Simulation summary

| Formula | Space group | Theory | Bulk modulus [GPa] |
|---|---|---|---|
| Ta2VB4 | Immm | DFT (r2SCAN) | 295 |